First-principles data

crystal	space group	theory	calculated band gap [eV]
Pt4GeSi3	Pm	PBE+rVV10L	0.00